C₁₆H₁₇NO₆ in P-1 | r2SCAN+rVV10 shifted to the HSE06 gap | zero-frequency electronic refractive index: 1.70 | high-frequency dielectric constant: 2.88 | refractive index n (λ = 589 nm): 1.74 | long-wavelength birefringence: 0.190 | birefringence value (Δn) at λ = 589 nm: 0.218 | Abbe no.: 22
B4 H20 Mg1 N4 Na2 in I4₁/a | r2SCAN shifted to the HSE06 gap | zero-frequency electronic refractive index: 1.56 | high-frequency dielectric constant: 2.42 | refractive index n (λ = 589 nm): 1.57 | long-wavelength birefringence: 0.009 | birefringence value (Δn) at λ = 589 nm: 0.009 | Abbe no.: 52
KFeTi2O6 in C2/c | r2SCAN+U shifted to the HSE06 gap | zero-frequency electronic refractive index: 1.90 | high-frequency dielectric constant: 3.62 | refractive index n (λ = 589 nm): 1.96 | long-wavelength birefringence: 0.072 | birefringence value (Δn) at λ = 589 nm: 0.084 | Abbe no.: 22
Li1 Pb1 S3 Sb1 in P2₁/m | r2SCAN shifted to the HSE06 gap | zero-frequency electronic refractive index: 3.27 | high-frequency dielectric constant: 10.7 | refractive index n (λ = 589 nm): 4.07 | long-wavelength birefringence: 0.546 | birefringence value (Δn) at λ = 589 nm: 1.223 | direct absorption edge (α = 1 μm⁻¹): 1.45 eV